First-principles data

| crystal | space group | system | functional | remark | result |
|---|---|---|---|---|---|
| Ba2Pd3AgIn4 | C222, orthorhombic | - | v2-sregTM | - | D(E) averaged from about 0.4 eV below to about 0.4 eV above E_F 0.598 states/eV per atom |
| Sc2Hf3Zr3N8 | Fmmm, orthorhombic | - | DFT-HSE06 | doubtful: it includes the strain energy of another functional's geometry | heat of formation -2.0 eV/atom |
| Ti3In | Fm-3m, cubic | Va_In⁰, periodic cell with 32 atoms | DFT-r2SCAN | doubtful | average displacement of first-nearest-neighbor atoms away from the defect site -0.397 Å; largest displacement of a host atom 0.596 Å |
| YbNi2As2 | Fmmm, orthorhombic | - | GAM | - | mean atomic volume 16 Å³ per atom |
| CrMn2Ni | P4/mmm, tetragonal | - | DFT-PBEsol | doubtful | lowest optical phonon frequency at Γ (imaginary shown as negative) 188.8 cm-1 |
| Ti3Co5Al2 | P4/mmm, tetragonal | - | DFT-r2SCAN | doubtful | heat of formation -0.5 eV/atom |
| AgCuAu2Sn2 | Immm, orthorhombic | - | DFT-r2SCAN | - | D(E) averaged from about 0.2 eV below to about 0.2 eV above E_F 0.316 states/eV per atom |
| Cr3WMo2C6 | P3m1, trigonal | - | optB86b-vdW | - | D(E) averaged from about 0.4 eV below to about 0.4 eV above E_F 0.310 states/eV per atom |